First-principles data

aqueous [Ir(NH3)6] complex with a net charge of +4, six-coordinate octahedral, total spin 1/2 by B3LYP-D4/C-PCM with no outer waters → shortest bond length from Ir to ammonia 2.089 Å, longest bond length from Ir to ammonia 2.097 Å